First-principles data

gaseous Hf(MeCp)2, name: bis(methylcyclopentadienyl)hafnium
functional: ωB97M-V//ωB97X-D3(BJ)
remark: a ground state's spin is unsure; more diffuse functions might bind the anion more
change in the anion's energy on relaxing from the neutral's geometry: -0.01 eV

gaseous WF5(NHMe), name: pentafluoro(methylamido)tungsten
functional: ωB97M-V//ωB97X-D3(BJ)
change in the anion's energy on relaxing from the neutral's geometry: -0.48 eV

gaseous Te(SH), name: (sulfanyl)tellurium
functional: ωB97M-V//ωB97X-D3(BJ)
change in the anion's energy on relaxing from the neutral's geometry: -0.12 eV

gaseous CoI3, name: cobalt triiodide
functional: ωB97M-V//ωB97X-D3(BJ)
remark: not a one-electron transition, so may not be a spectrum's first strong band
change in the anion's energy on relaxing from the neutral's geometry: -0.32 eV

gaseous Fe(NO)2, name: dinitrosyliron
functional: ωB97M-V//ωB97X-D3(BJ)
remark: spin-contaminated; a species has a lower electronic state than the one used; the ion may have a lower form
change in the anion's energy on relaxing from the neutral's geometry: 0.73 eV

gaseous MoO2Me, name: methyldioxomolybdenum
functional: ωB97M-V//ωB97X-D3(BJ)
remark: a ground state's spin is unsure
change in the anion's energy on relaxing from the neutral's geometry: -0.36 eV

gaseous Ti(NEt2)2, name: bis(diethylamido)titanium
functional: ωB97M-V//ωB97X-D3(BJ)
remark: spin-contaminated
change in the anion's energy on relaxing from the neutral's geometry: -0.06 eV

gaseous YF, name: yttrium monofluoride
functional: ωB97M-V//ωB97X-D3(BJ)
remark: more diffuse functions might bind the anion more
change in the anion's energy on relaxing from the neutral's geometry: -0.04 eV

gaseous IrHF3, name: trifluorohydridoiridium
functional: ωB97M-V//ωB97X-D3(BJ)
change in the anion's energy on relaxing from the neutral's geometry: -1.25 eV

gaseous Si(O)H2, name: dihydridooxosilicon
functional: ωB97M-V//ωB97X-D3(BJ)
change in the anion's energy on relaxing from the neutral's geometry: -0.42 eV

gaseous SnCl3(OtBu), name: (tert-butoxo)trichlorotin
functional: ωB97M-V//ωB97X-D3(BJ)
change in the anion's energy on relaxing from the neutral's geometry: -1.30 eV

gaseous MoF2, name: molybdenum difluoride
functional: ωB97M-V//ωB97X-D3(BJ)
remark: a ground state's spin is unsure
change in the anion's energy on relaxing from the neutral's geometry: -0.21 eV

gaseous Ru(O2CH), name: (formato)ruthenium
functional: ωB97M-V//ωB97X-D3(BJ)
remark: not a one-electron transition, so may not be a spectrum's first strong band
change in the anion's energy on relaxing from the neutral's geometry: -0.11 eV

gaseous TaCl3(OMe), name: trichloro(methoxo)tantalum
functional: ωB97M-V//ωB97X-D3(BJ)
remark: spin-contaminated
change in the anion's energy on relaxing from the neutral's geometry: -0.76 eV

gaseous Ru(allyl)Br, name: (allyl)bromoruthenium
functional: ωB97M-V//ωB97X-D3(BJ)
change in the anion's energy on relaxing from the neutral's geometry: -0.09 eV

gaseous MoO2Cl(NH2), name: amidochlorodioxomolybdenum
functional: ωB97M-V//ωB97X-D3(BJ)
remark: a structure keeps a stray imaginary mode
change in the anion's energy on relaxing from the neutral's geometry: -0.97 eV